Task: estimate the PBEsol on HSE06 geometries result for an O–Hf defect pair (O_i–Hf_La) in hexagonal La2O3 (space group P-3m1, trigonal) (charge 0, spin 1/2, about Cs symmetry, nucleus: La with 7 O at 2.28 to 2.78 Å, 5.49 Å from the atom with the most spin) (remark: this charge is never the stable one; the isotropic part lacks core polarization).
Answer: ¹³⁹La isotropic hyperfine coupling constant 7.83 MHz and anisotropic HF constant b of ¹³⁹La (defined by A∥ = a + 2b) 1.25 MHz